Density: theory against experiment

### MnP-type WP (Pnma)
| source | value | notes |
|---|---|---|
| DFT-LDA | 12.68 g/cm³ | calculated |
| DFT (PBE) | 12.13 g/cm³ | calculated |
| DFT (PBEsol) | 12.49 g/cm³ | calculated |
| r2SCAN meta-GGA | 12.27 g/cm³ | calculated |
| HSE06 hybrid DFT | 12.45 g/cm³ | calculated |
| expt. | 12.365 g/cm³ | X-ray |

### Sr4GaON3 (Pbca)
| source | value | notes |
|---|---|---|
| r2SCAN meta-GGA | 4.98 g/cm³ | calculated |
| expt. | 4.764 g/cm³ | orthorhombic, single crystal, 150 K, calculated from X-ray cell |

### fcc Th
| source | value | notes |
|---|---|---|
| r2SCAN+D4 | 12.21 g/cm³ | calculated |
| DFT (PBE) | 12.02 g/cm³ | calculated |
| r2SCAN meta-GGA | 12.04 g/cm³ | calculated |
| r2SCAN+rVV10 | 12.3 g/cm³ | calculated |
| expt. | 11.7 g/cm³ | fcc (α) |
| expt. | 11.78 g/cm³ | 298 K |
| expt. | 11.66 g/cm³ | α |
| expt. | 11.5 g/cm³ | fcc |

### TlSbTe2 (R-3m)
| source | value | notes |
|---|---|---|
| DFT (PBEsol) | 7.451 g/cm³ | calculated |
| DFT (PBE) | 6.937 g/cm³ | calculated |
| r2SCAN+rVV10 | 7.25 g/cm³ | calculated |
| r2SCAN meta-GGA | 7.05 g/cm³ | calculated |
| HSE06 hybrid DFT | 7.1 g/cm³ | calculated |
| expt. | 7.34 g/cm³ | X-ray density |
| expt. | 7.26 g/cm³ | - |

### rhombohedral TiF3
| source | value | notes |
|---|---|---|
| r2SCAN meta-GGA | 3.09 g/cm³ | calculated |
| expt. | 3 g/cm³ | powder |

### BaMgSi (P4/nmm)
| source | value | notes |
|---|---|---|
| DFT (PBE) | 3.7 g/cm³ | calculated |
| DFT (PBEsol) | 3.85 g/cm³ | calculated |
| r2SCAN+rVV10 | 3.75 g/cm³ | calculated |
| r2SCAN meta-GGA | 3.706 g/cm³ | calculated |
| optB86b-vdW | 3.8 g/cm³ | calculated |
| expt. | 3.81 g/cm³ | anti-PbFCl type, directly measured density |
| expt. | 3.76 g/cm³ | anti-PbFCl type, from cell volume, X-ray |

### TaRu (P4/mmm)
| source | value | notes |
|---|---|---|
| DFT (PBEsol) | 15.12 g/cm³ | calculated |
| r2SCAN meta-GGA | 14.89 g/cm³ | calculated |
| DFT (PBE) | 14.64 g/cm³ | calculated |
| expt. | 14.83 g/cm³ | L1_0 |

### KTP-type RbTiO(PO4)
| source | value | notes |
|---|---|---|
| DFT (PBEsol) | 3.644 g/cm³ | calculated |
| r2SCAN meta-GGA | 3.63 g/cm³ | calculated |
| expt. | 3.64 g/cm³ | KTP type |
| expt. | 3.6 g/cm³ | orthorhombic, single crystal |

### NbAs2 (C2/m)
| source | value | notes |
|---|---|---|
| DFT-LDA | 7.697 g/cm³ | calculated |
| r2SCAN meta-GGA | 7.38 g/cm³ | calculated |
| DFT (PBEsol) | 7.584 g/cm³ | calculated |
| r2SCAN+rVV10 | 7.44 g/cm³ | calculated |
| DFT (PBE) | 7.31 g/cm³ | calculated |
| expt. | 7.41 g/cm³ | monoclinic |

### KAuO2 (Pmmm)
| source | value | notes |
|---|---|---|
| r2SCANh | 7.07 g/cm³ | calculated |
| r2SCAN+rVV10 | 7.23 g/cm³ | calculated |
| DFT (PBE) | 6.56 g/cm³ | calculated |
| HSE06 hybrid DFT | 6.83 g/cm³ | calculated |
| r2SCAN meta-GGA | 7.01 g/cm³ | calculated |
| expt. | 7.06 g/cm³ | X-ray powder diffraction |

### HoMn2O5 (Pbam)
| source | value | notes |
|---|---|---|
| r2SCAN+U | 6.8 g/cm³ | calculated |
| expt. | 6.69 g/cm³ | X-ray |

### Mg3SiO4F2 (Pnma)
| source | value | notes |
|---|---|---|
| r2SCAN+rVV10 | 3.23 g/cm³ | calculated |
| r2SCAN meta-GGA | 3.21 g/cm³ | calculated |
| derived from the RPA on the volume (on r2SCAN's orbitals) | 3.199 g/cm³ | calculated |
| expt. | 3.194 g/cm³ | fluor-norbergite, X-ray density |
| expt. | 3.15 g/cm³ | norbergite |